Calculated properties

a free-standing (111) film of 6 cation layers cut from polar orthorhombic (Pca21) ZrO2, polar axis c, with 1 × (OH⁻ added on the positive face and H⁺ added on the negative face), doped with 2 Al for Zr and 1 O vacancy per 46 Å² cell, dopants in the outermost cation layer at the polarization's positive face
functional: r2SCAN on r2SCAN+rVV10 geometries
remark: not checked against measurements; includes a lasting rearrangement of the host
Al solution energy referenced to α-Al2O3 and m-ZrO$_2$: 0.494 eV per Al

a free-standing (100) film of 6 cation layers cut from β (C2/m) Ga2O3, indexed on a 12.2 × 3.0 × 5.8 Å cell, 2×1 cell, bare, doped with 1 Al for Ga per 35 Å² cell, dopants in the outermost cation layer
functional: LDA on r2SCAN+rVV10 geometries
remark: not checked against measurements
solution energy (taking up corundum and giving off β-Ga2O3): 0.400 eV per Al
vacuum-level step change ΔΔE_vac (doped minus undoped, dopant side minus opposite side): -0.05 eV

free-standing La$_2$O$_3$ (0001) thin film of 6 cation layers (hexagonal, P-3m1), Miller-indexed on a 3.9 × 3.9 × 6.1 Å cell, 2×2 surface supercell, no adsorbates, 1 Al replacing La per 53 Å² cell in the outermost cation layer
functional: PBEsol on r2SCAN+rVV10 geometries
remark: not checked against measurements; includes a lasting rearrangement of the host
solution energy (taking up corundum and giving off hexagonal La2O3): 0.870 eV per Al
vacuum-level step change ΔΔE_vac (doped minus undoped, dopant side minus opposite side): -1.29 eV

Pca2_1 HfO$_2$ (111) slab in vacuum (6 cation layers), polar axis c, with 1 × (OH⁻ added on the positive face and H⁺ added on the negative face), doped with 1 Al for Hf and 1 interstitial H per 45 Å² cell, dopants in the outermost cation layer at the polarization's positive face
functional: PBEsol on r2SCAN+rVV10 geometries
remark: not checked against measurements
solution energy (corundum and H$_2$O consumed, monoclinic HfO$_2$ formed): -0.437 eV per Al